DFT results

Compound; Space group; System; experimental value; Theory; Remark; Result
GeIn2S2Te2; I-4m2, no. 119; -; -; r2SCAN; doubtful: it includes the strain energy of another functional's geometry; formation energy per atom -0.26 eV/atom
Ge3Si; P-6m2, no. 187; +1.5% uniaxial strain parallel to [0001]; -; PET-OMAD-S (machine-learned potential); -; atomic volume 22.2 Å³/atom
rhombohedral Bi; R-3m; +0.75% biaxial strain in the (0001) plane; -; PET-MAD-S 1.6 (machine-learned potential); -; lowest zone-center optical phonon frequency (negative if imaginary) 81.92 cm⁻¹
TiO2; Fd-3m, no. 227; at p = 4.5 GPa; TiO2 (rutile, P42/mnm) at ambient pressure: density = 4.25 g/cm³ (synthetic); PBE; -; "a-axis lattice constant 8.278 Å; volumetric mass density 1.871 g cm⁻³; average nearest-neighbor distance 1.792 Å; shortest O nearest-neighbour distance 1.792 Å; maximum distance from O to its first-shell neighbors 1.792 Å; volume change -4.438 %"